According to DFT-r2SCAN, the (100) surface of Fe3Co (P4/nmm) (7.0 Å film) has an E_vac − E_F of 3.76 eV.
At the r2SCAN+D3(BJ) level, substitutional Br on the S site (site 2 of 5) in Hf4S5Se2Te (Cm) (1 in 20) shows an average DOS within approximately ±0.4 eV of the Fermi level of 0.227 states/eV per atom.
According to rMS-RPBEl, a neutral Ta-site vacancy in tantalum titanium carbide (TaTi3C4) (Pm-3m) (32-atom cell) has an average DOS within approximately ±0.4 eV of the Fermi level of 0.230 states/eV per atom.
According to DFT-HSE06, the (001) surface of Co2Ge (P4/nmm) (11.7 Å film) (remark: doubtful) has an E_vac − E_F of 4.51 eV.
At the DFT-PBEsol level, the (101) surface plane of calcium lanthanum cobalt phosphide (CaLaCo4P4) (P4/mmm) (14.2 Å film) shows an E_vac − E_F of 4.57 eV.
At the DFT-r2SCAN level, a neutral Hg vacancy (site 1 of 4) in Mg2CdHg4Te7 (Cm) (42-atom cell) shows a calculated energy of the lowest unoccupied state relative to the highest occupied state of 0.000 eV.
According to HISS, ZnAlPS(11-20) surface (R3m) (9.6 Å film) has a calculated min. direct gap of 3.079 eV.
According to HISS, the (100) surface plane of cadmium tin tungsten oxide (CdSnWO6) (P42nm) (4.8 Å film) has a calculated E_g of 5.04 eV.
At the DFT-HSE06 level, substitutional Si on the Ga site (site 2 of 2) in intermetallic Ag12Ga3Sn (P4/mmm) (1 in 6) shows a substitution energy E_sub of 0.96 eV.
At the DFT-r2SCAN level, calcium platinum phosphide (CaPtP) (P213) shows a cell length a of 6.226 angstrom, a D_calc of 7.325 g/cm^3, a mean nearest-neighbor separation of 2.513 angstrom and a shortest interatomic distance d_min of 2.301 angstrom.
According to DFT-HSE06, Cd2Zn6Se5STe2 (Cm) has an excess enthalpy over a mechanical mixture of Imm2 CdZn3Se3Te and Imm2 CdZn3S3Te of 1.510 meV per atom.
At the DFT-r2SCAN level, intermetallic YScPd2Ga2 (P-3m1) shows a heat of formation of -0.93 eV/atom.
At the DFT-r2SCAN level, neutral Au on the Cu site (site 1 of 7) in intermetallic RhAuCu14 (Amm2) (48-atom cell) shows an average outward displacement of the defect's nearest neighbors of 0.064 angstrom and a maximum host-atom displacement Δr_max of 0.074 angstrom.
At the DFT-r2SCAN level, a (001) thin film of intermetallic FeCoNi (about 11 Å thick (on the ordered crystal's own axes), with Mn for the outermost Fe) shows a magnetization M of 1.87 μB/atom.
According to r2SCAN+D3(BJ), a freestanding sheet of Pt4S2Se3Te3 has a cell length a of 3.770 angstrom, a b-axis length of 6.514 angstrom and a thickness between the outermost atoms of 8.211 angstrom.
According to DFT-r2SCAN, a neutral Pd-site vacancy (next to 2 Au, 8 Pd and 2 Sn) in intermetallic Pd8AuSn2 (Immm) (33-atom cell, from the pure elements) has an E_f of 1.04 eV.
According to vdW-DF-C09, a neutral Al vacancy (site 3 of 3) in Sr2MgAg3Al4 (P-4m2) (30-atom cell) has an average DOS within approximately ±0.4 eV of the Fermi level of 0.516 states/eV per atom.
According to DFT-HSE06, Ga6PSb2As3 (P1) has an excess enthalpy over a mechanical mixture of C2 Ga6PAs5 and C2 Ga6PSb5 of 15.98 meV per atom.
According to DFT-HSE06, intermetallic Ba2SrCa(110) surface (P4mm) (10.1 Å film) has a calculated E_g of 0.00 eV.
According to DFT-HSE06, a freestanding sheet of ZrSe2Cl2 has an ionisation energy of 6.47 eV.
According to DFT-PBEsol, substitutional Au on the Cd site in radium cadmium antimonide (RaCd2Sb2) (P-3m1) (1 in 12) has an average DOS within approximately ±0.4 eV of the Fermi level of 0.249 states/eV per atom.
At the MGGAC level, intermetallic In2Al(001) surface (C2/c) (6.7 Å film) shows a calculated E_g of 0.00 eV.
According to DFT-r2SCAN, MnOF2(010) surface (P21/c) (7.4 Å film) has a surface energy γ of 0.39 J/m2.
At the DFT-r2SCAN level, intermetallic ScPd6Sn2 (P-62m) shows a cell length a of 7.484 angstrom and a unit-cell parameter c of 3.114 angstrom.
As measured, undoped CdSiAs2 (chalcopyrite, I-42d) has a band gap of 1.55 eV. According to DFT-HSE06, substitutional Fe on the Cd site in chalcopyrite CdSiAs2 (I-42d) (1 in 8) has a calculated largest spacing between adjacent energy levels near the Fermi level of 1.389 eV, a calculated energy of the lowest unoccupied state relative to the highest occupied state of 1.389 eV, a net spin magnetisation per cell of 4 μ_B and a maximum site-projected spin moment of 3.491 μ_B.
According to GAM, a (100) thin film of scandium nickel silicide (Sc2Ni6Si) (about 8 Å thick (on the ordered crystal's own axes), with Co for the outermost Ni) has an average DOS within approximately ±0.2 eV of the Fermi level of 1.146 states/eV per atom, a spin polarization near E_F of -36.28 % and a maximum site-projected spin moment of 1.451 μ_B.
According to HISS, the (101) surface of La2Pd2O5 (P42/m) (8.5 Å film) has an ionisation energy of 5.86 eV.
According to DFT-r2SCAN, a neutral Si-site vacancy (site 3 of 11) in Sn2GeSi11 (Cm) (42-atom cell, from the pure elements) (remark: doubtful: it includes the strain energy of another functional's geometry) has an E_f of 1.95 eV.
According to MACE-MPA-0 (machine-learned potential), Ga4P3Sb (I-42m) has a heat of formation of -0.34 eV/atom.
At the DFT-PBEsol level, a (10-11) thin film of intermetallic Y4Rh2Au (about 12 Å thick (on the ordered crystal's own axes), with Er for the outermost Y) shows an E_vac − E_F of 2.86 eV.
According to DFT-r2SCAN, Bi substituting for Al in NiAs-type AlAs (P63/mmc) (6.25% Bi) has a cell length a of 3.788 angstrom, a unit-cell parameter c of 6.038 angstrom, an average distance from the impurity site to the 6 nearest atoms of 2.823 angstrom and a relative change in volume per atom of 3.702 %.
Experiment gives KBr (Fm-3m) a band gap of 7.5 eV. At the evGW@r2SCAN level, potassium bromide (KBr) (R3m) shows a calculated E_g of 7.55 eV.